Calculated properties

- HfS2 (001) (Fd-3m, No. 227), 7.7 Å slab: PBEsol surface energy σ 0.62 J m⁻²
- ZnWO4 (P2/c, No. 13), Au_{Zn}, site fraction 1/4: HISS calculated occupied-unoccupied gap 2.176 eV, net μ_spin per cell 1 μ_B, largest atomic spin magnetic moment 0.617 μ_B
- CoAuSn4 (11-20) (R-3m, No. 166), 13.4 Å slab: PBEsol workfunction 4.42 eV
- BaZnAl3 (I4mm, No. 107), neutral V_{Al} (4-fold site), 45 atoms per supercell: rev-vdW-DF2 electronic DOS in a window of about ±0.4 eV centered on the Fermi energy 0.354 states/eV per atom